DFT results

r²SCAN+U predicts that Mn4CrO8 [C2/m, no. 12] has a formation energy per atom of -1.98 eV atom⁻¹. DFT (r2SCAN) predicts that Sc2ZrRu5Si2 [P4/mbm, no. 127] has a Sc-3d N(E_F) per eV per Sc atom of 0.50, a Zr-4d N(E_F) per eV per Zr atom of 0.43, a Ru-4d N(E_F) per eV per Ru atom of 0.69 and a Si-3p N(E_F) per eV per Si atom of 0.24. r²SCAN with spin–orbit coupling predicts that Ag3Sc3ZrS8 [R-3m] has a VB spin splitting of 0.00 meV, a spin-splitting parameter α of the valence band of 0.00 eV Å, a CB spin splitting of 0.00 meV and a conduction-band spin-splitting coefficient α of 0.00 eV Å. r²SCAN+rVV10 predicts that CuMnTe2 [P-4m2, no. 115] has an average Bader volume of Cu of 16.5 Å³, an average Bader volume of Mn of 16.5 Å³ and an average Bader volume of Te of 38.0 Å³.